Computed values

When gaseous GeS2 (name: germanium disulfide) is calculated with binary-encounter-Bethe (BEB) theory on G0W0 levels//ωB97X-D3(BJ) (remark: not checked against measurements), the electron-impact ionization rate coefficient (Maxwellian electrons, kT = 2 eV) is 4.4e-16 m³/s, the electron-impact ionization rate coefficient (Maxwellian electrons, kT = 3 eV) is 3.4e-15 m³/s, the electron-impact ionization rate coefficient (Maxwellian electrons, kT = 5 eV) is 2.1e-14 m³/s and the electron-impact ionization rate coefficient (Maxwellian electrons, kT = 10 eV) is 9.4e-14 m³/s.
When a Si atom (bonded to 3 O at 1.62 to 1.68 Å and 1 Si at 2.48 Å; 1.3 Å from the defect's centre; 3.9 Å into the amorphous SiO2 from the interface) at an O vacancy (charge 0; 5.1 Å into the amorphous SiO2 from the interface) in a stack of SiO2 on the Si3N4 substrate is calculated with r2SCAN ΔSCF on HSE06 geometries (remark: atoms' shifts narrowly missed their lab check; one small model of the interface; the frozen core made Si's shifts 12% too large in test molecules; includes this model's interface dipole), the core-level Si 2p binding-energy shift (relative to the mean line inside the amorphous Si3N4 without the defect) is 0.99 eV.